## melt-quenched Mo2O5 interlayer about 7 Å thick between bcc Mo(110) electrodes, the lowest in energy of 3 small samples, listed from the bottom up, close-packed rows parallel
r²SCAN results
remark: a learned potential made the glass; the film has reacted with the leads
average QTAIM (Bader) charge of the interlayer O atoms: -1.13 e
average QTAIM (Bader) charge of the interlayer Mo atoms: 1.62 e

## wurtzite AlN with Zn on 8.33% of the cation sites and Sn on 8.33% of the cation sites, stress-free, one quasi-random Al40Zn4Sn4N48 cell, single domain
PBEsol results
remark: the same calculation in r2SCAN+rVV10 missed its lab check
piezoelectric strain coefficient d33: 6.8 pm/V
piezoelectric strain coefficient d31: -2.9 pm/V
piezoelectric strain coefficient d15: -3.9 pm/V
effective thin-film piezoelectric constant d33,f, clamped in plane, along c: 4.92 pm/V

## a Si dangling bond (backed by two Si and one O) near the interface of HfO2/SiO2 on Si(001) (model 2), 0.6 Å into the Si from interface 1, the upper (001) face of Si against SiO2, Fermi level at the VBM of Si, against H2 molecules
r²SCAN results
remark: one site in one model; not checked against measurements
E^f (q = +1), H-passivated site as reference: 1.36 eV
E^f (q = 0), H-passivated site as reference: 1.33 eV
E^f (q = -1), H-passivated site as reference: 2.16 eV

## LaF3 surface with (0001) orientation, reaction La(CO)* + 3 F* → La vacancy + LaF3(CO)(g) at a top La atom (originally bonded to 9 F), 1.33 nm² cell
HSE06-D3(BJ)//r²SCAN+rVV10 results
remark: not checked against measurements
etch product desorption energy: 5.90 eV

## YSi (yttrium monosilicide) in Cmcm, #63, v(Y)
r²SCAN results
remark: not checked against measurements; a lower path may exist
ΔV_m (b axis): 12.5 Å3
Vineyard prefactor for migration along b: 11 THz
absolute value of the imaginary vibrational frequency of the transition state for the hop along b: 3.2 THz

## wurtzite AlN with Sc on 16.7% of the cation sites, (0001) film at -1% biaxial strain, one quasi-random Al40Sc8N48 cell
HSE06 on r²SCAN+rVV10 geometries results
remark: this method missed its lab check
calculated band gap E_g (counting any defect levels): 5.36 eV

## the gas-phase dissociation Nb(O)Me2⁻ → NbMe2 + O⁻
ωB97M-V//ωB97X-D3(BJ) results
remark: not checked against measurements; a ground state's spin is unsure
dissociation energy (T = 0 K): 7.23 eV

## N/Ti-terminated TiN(100) with adsorbed Ti(HF)(NH)F3
rev-vdW-DF2 results
remark: some starts fell apart, so it may be short-lived
sum of net atomic Bader charges over the adsorbate: -1.11 e
ΔΦ (after minus before adsorption) at one adsorbate per 1.07 nm²: 0.82 eV
maximum harmonic vibrational wavenumber of the adsorbate: 3427 cm^-1

## clean Mo(110) vs. a-Si3N4 bearing 4.3 NH2/nm² and 4.3 NH/nm², initial uptake of MoO2Br2 after the inhibitor bis(dimethylamino)dimethylsilane (100 Pa; a full layer wherever it stays), precursor at 10 Pa
transition-state theory on rev-vdW-DF2//r²SCAN+rVV10 (no better than guessing on published processes) results
remark: this method missed its lab check on sticking probabilities; first steps on ideal surfaces, not a film's selectivity; one patch of a glass that a learned potential made; the slab has a lower form; this approach missed its lab check on selectivity; uptake on Mo(110) is rough
log10 of the relative uptake rate on Mo(110) versus Si3N4 at 250 °C: 0.0
log10 of the relative uptake rate on Mo(110) versus Si3N4 at 400 °C: 0.0
log10 of the relative uptake rate on Mo(110) versus Si3N4 at 550 °C: -0.1

## breaking of the Ge-O bond in a cluster model of GeO2, GeCl(OH)2-OGeH3, on reaction with HF2⁻ in the aqueous phase, 3 further explicit waters, etchant at 1 mol/L, associative path
ωB97M-V/C-PCM//B3LYP-D4 results
remark: this method missed its lab check
ΔG‡(25 °C, largest rise from reactants or any earlier minimum): 43.6 kJ/mol
log10 of the per-bond transition state theory rate in s⁻¹ at 25 °C in 1 M etchant: 5.2

## aqueous hydrolysis of the silicon model compound Si(OH)3-SiH3 at the Si-Si bond, 2 further explicit waters, in pure water, associative path
DLPNO-CCSD(T)/CBS//B3LYP-D4 plus ωB97M-V/SMD solvation results
remark: this method missed its lab check; the change with temperature is unreliable
log₁₀(k_TST/s⁻¹) per bond (pure H₂O, 80 °C): -4.8
log₁₀(k_TST/s⁻¹) per bond (pure H₂O, 160 °C): -3.5

## adsorbed HCOOH on the hydroxylated (-111) surface of monoclinic ZrO2, with 4.5 bridging OH groups per nm², coverage 0.75 per nm², intact
rev-vdW-DF2//r²SCAN+rVV10 results
remark: not checked against measurements; at best metastable, as a reacted form is lower in r2SCAN+rVV10; a bond of the surface opens
E_ads (negative for stable adsorption): -0.88 eV